Simulation summary

Within SCAN+rVV10, spinel silver tungstate is found to have a mean electron mass of 0.59 electron masses. Within HLE16, tetragonal In₃Hg₂Li₃S₈ (P4̄, No. 81) is found to have a mean electron mass of 0.39 electron masses. trigonal Pb₂GeBr₆ (P3̄1m, No. 162) was studied in SG4, where its mean electron mass equals 0.38 electron masses. Within HISS+SOC, trigonal Ca₂RaSb₂ (P3̄m1, No. 164) is found to have a mean electron mass of 0.49 electron masses.